Simulation summary

Within r²SCAN, rhombohedral niobium tungsten carbide Nb2WC2 in No. 160 is found to have a ρ0λ along c of 7.159 10⁻¹⁶ Ω m².
trigonal Ni-Ru-Al compound NiRu2Al3 in No. 164 was studied in GGA-PBEsol, where its ρ0λ along c equals 17.21 10⁻¹⁶ Ω m².